DFT results

r2SCAN-D4//PBE0-D3(BJ) run on gas-phase reaction Zr(OMe)3(OiPr) → Zr(OMe)3 + OiPr (remark: not checked against measurements) finished: bond dissociation enthalpy at 298 K = 452.3 kJ/mol
ωB97X-D3(BJ) run on gaseous In(CF3)2⁻, singlet, anion of: bis(trifluoromethyl)indium finished: zero-point energy = 0.653 eV
harmonic free energies on optB88-vdW//rev-vdW-DF2 run on Co/Si-terminated CoSi2(110) with an adlayer of N atoms, periodic surface cell of 1.21 square nanometres (remark: not checked against measurements; rough, and ignores reactions) finished: equilibrium coverage (300 °C, under 10 Pa of N2) = 0.0 per nm², equilibrium coverage (400 °C, under 10 Pa of N2) = 0.0 per nm²
r2SCAN+rVV10//rev-vdW-DF2 run on adsorbed CCC on Al/Rh-terminated RhAl(110) (remark: the same calculation in rev-vdW-DF2 missed its lab check) finished: formation energy (against CH4(g) and H2(g)) = 7.07 eV
DFT (PBEsol) run on rock salt-type GaN:Mg,Si (4.17% Mg, 4.17% Si, relative to all cations), no applied stress, one SQS realization with cell contents Ga44Mg2Si2N48 (remark: not checked against measurements) finished: lattice constant a = 4.213 Å
HSE06 hybrid DFT run on 4H-SiC [P63mc], Co on Si's site, 4H polytype, charge 0, spin 1/2, on the hexagonal site of Si, about Cs symmetry, nucleus: Co with 4 C at 1.92 to 1.96 Å, part of the defect and with the most spin (remark: not checked against measurements; may be spin-contaminated) finished: quadrupole coupling eQVzz/h of ⁵⁹Co = -101 MHz, field-gradient asymmetry η = 0.05
ωB97X-D3(BJ) run on the reactant complex of the gas-phase protolysis Zn(CH3)2 + N2H4 → Zn(NH2NH)(CH3) + CH4, singlet finished: H-C distance (bond that the reaction forms) = 2.55 Å, H-C Mayer bond order (bond that the reaction forms) = 0.03
vdW-DF2 run on CHF3 adsorbed on bare Ir(111), coverage 0.98 per nm², intact (remark: the same calculation in r2SCAN+rVV10 missed its lab check) finished: adsorption energy (negative if bound) = -0.19 eV
LAK on r2SCAN geometries run on amorphous InGaZnO_x (In/Ga/Zn molar ratio 1/2/1), H atom (of a hydroxyl; nearest O at 1.025 and 1.43 Å; its O has Ga at 1.81 Å (which has 4 O), In at 2.09 Å (5 O)) at an O vacancy holding two H (charge +2; as one H on metal and a hydroxyl; the missing O was bonded to 1 Ga and 3 Zn; nearest metals Zn at 1.8 Å, Zn at 1.9 Å, Zn at 2.1 Å, Ga at 2.4 Å and In at 3.4 Å) (remark: such values missed their lab check, which had only other elements; a learned potential made the glass) finished: quadrupole coupling C_Q of ²H = 0.132 MHz, field-gradient asymmetry η = 0.15
ωB97M-V//ωB97X-D3(BJ) run on gas-phase EI fragmentation MoO2H + e⁻ → [Mo(O)H]⁺ + O + 2e⁻ (remark: not checked against measurements) finished: thermochemical threshold energy at 0 K = 14.14 eV
r2SCAN+rVV10 run on antipolar orthorhombic (Pbca) ZrO2 with Ba on 3.12% of the cation sites and compensating vacancies on 1.56% of the O sites, clamped to the polar phase's (001) plane at -1% biaxial strain, in its own lowest orientation, one quasi-random Zr31BaO63 cell finished: effective coordination number of Ba = 7.1, mean bond length of Ba = 2.610 Å, effective coordination number of Zr = 6.7, mean bond length of Zr = 2.140 Å, effective coordination number of O = 3.3, mean bond length of O = 2.139 Å
CCSD(T)//ωB97X-D3(BJ) run on gas-phase ion-pair formation e⁻ + Al(tBu)2 → Al(tBu)⁺ + tBu⁻ + e⁻ (remark: not checked against measurements) finished: thermochemical threshold energy at 0 K = 8.49 eV